Simulation summary

- AcNiO3 (space group Pm-3m): DFT (r2SCAN) bulk modulus K 190 GPa
- Hf5Ti2N8 (space group C2/m), He interstitial: DFT (r2SCAN) (remark: in a cell of 15 atoms) single-atom helium binding energy in the host -0.75 eV, ΔV on adding one He atom 1.4 Å3